Q: What does transition-state theory on optB88-vdW//r2SCAN+rVV10 give for the reaction N-H* + MoOF4 → N-MoOF3* + HF on non-crystalline Si3N4 with 4.3 surface NH2 and 4.3 surface NH per square nanometer (1.16 nm² periodic slab, gas held at 10 Pa) (remark: r2SCAN+rVV10 missed its lab check on sticking probabilities; an electron probably moves on adsorption; its edge-sharing tetrahedra may be unusually reactive; one patch of a glass that a learned potential made; the slab has a lower form; with estimated vibrations)?
A: The activation energy for reaction out of the adsorbed state from the Arrhenius equation at 250 °C is 0.74 eV and the lg(k/s⁻¹) for the reaction starting from the adsorbed state, 250 °C is 7.0.

Task: estimate the transition-state theory on ωB97M-V//r2SCAN+rVV10 result for the reaction O-H* + AlH3(NMe3) → O-AlH2(NMe3)* + H2 (AlH3(NMe3) = trihydrido(trimethylamine)aluminium) on model SiOCH: methylated a-SiO2, 2.8 Si-CH3 nm⁻², 1.4 OH nm⁻² (1.45 nm² periodic slab, gas held at 10 Pa) (remark: r2SCAN+rVV10 missed its lab check on sticking probabilities; one patch of a glass that a learned potential made; the slab may have a lower form).
Answer: activation energy for reaction out of the adsorbed state from the Arrhenius equation at 250 °C 0.51 eV, lg(k/s⁻¹) for the reaction starting from the adsorbed state, 250 °C 6.8, log10 kr (reverse reaction, kr in s⁻¹) at 250 °C -7.2 and decadic logarithm of the reaction probability per incident molecule at 250 °C -3.1